Computed values

At the PBE+D3(BJ) level, a freestanding sheet of ZrHfSe2Te2 [P2/m] (1 monolayer) shows an energy of formation of -0.96 eV per atom.